Calculated properties

According to rev-vdW-DF2 on r²SCAN+rVV10 geometries, isolated Sc atom on substrate-free 1T-ZrS$_{2}$ single layer with a cross-layer S vacancy pair on nearest-neighbour top and bottom sites (remark: the same calculation in r2SCAN+rVV10 missed its lab check; may not be converged; includes a lasting relaxation of the sheet; the empty opening is metastable; the highest hop lies on one face, not in the crossing) has an energy at the top of the pass-through barrier, relative to the atom far from the sheet of -3.73 eV and a saddle-point energy for permeation through the sheet, relative to an adatom on the pristine sheet of 1.19 eV.